| compound | symmetry | case | functional | remark | result |
|---|---|---|---|---|---|
| rhombohedral Ga₃Al₂Sb₅ (112̄0) | R3m, No. 160 | film 8.8 angstroms in thickness | DFT-PBE | - | electron affinity 3.94 eV |
| monoclinic Mg₂Sn₂SiGeO₁₀ | Cm, No. 8 | - | DFT (LDA) | doubtful: it includes the strain energy of another functional's geometry | formation energy -2.41 eV/atom |
| monoclinic W₂MoSi₆ (1 0 0) | C2/m, No. 12 | film 11.8 angstroms in thickness | DFT-PBE | doubtful: it includes the strain energy of another functional's geometry | surface energy 2.45 J/m2 |
| CrBr3 | R-3 | sheet, 2 layers | TPSS | - | net magnetic moment 0.75 μB/atom |
| tetragonal HfZrTi₂O₈ (1 0 0) | I4̄m2, No. 119 | film 6.8 angstroms in thickness | DFT-PBE | - | computed band gap 3.14 eV |
| trigonal Si₃Ge₂Sn | P3m1, No. 156 | - | WC | doubtful | elastic constant C44 42.11 GPa; Poisson's ratio (Hill average) 0.252; Vickers hardness (empirical estimate) 6.417 GPa |
| trigonal Pt₄Se₅Te₃ | P3m1, No. 156 | Bi dopant on a Te site (site 1 of 3), site fraction 1/9 | PBE+D3(BJ) | - | density of states within about 0.4 eV of the Fermi level 0.346 states/eV per atom |
| Si-III (0 0 1) | - | 13.3 Å film with H-terminated surfaces | DFT-PBE | - | distance between the film's outermost nuclei other than H 11.14 Å; shortest distance between two atoms other than H 2.321 Å |